* HgZn4S5 in I-4: HSE06 calculated E_g 2.62 eV
* alpha-trigermanium tetranitride, substitutional In impurity at the Ge site: the study of a defect (r²SCAN, against HSE06's band edges, with one trapped carrier's self-interaction removed) ΔH_f of the defect at E_F = E_VBM + E_g/2 in its most favorable growth limit 2.05 eV
* CuNiMnO4 in P4_322: r²SCAN+U max. atomic moment 2.66 Bohr magnetons, magnetization 0.66 T, energy gain of the FM state over the most stable alternative spin configuration 4 meV per magnetic atom
* Tc2Si in I4/mmm: r2SCAN magnetization M 0.00 Bohr magnetons per atom
* Sc4AgZn3 in R-3m: r2SCAN heat of formation -0.37 eV atom⁻¹
* Al2HfO5 in Cmcm, Mg on Al's site: r²SCAN, against HSE06's band edges acceptor ionisation energy (E_A − E_V) 1.37 eV, deepest defect energy level (above the VBM or below the CBM, whichever is closer) 1.37 eV
* hafnium germanate (HfGeO4) in I4_1/a: r²SCAN, under hydrostatic pressure bulk modulus K under hydrostatic loading 235 GPa
* Li6Nb2O7 in P-1: HSE06 V/N 9.8 Å³ per atom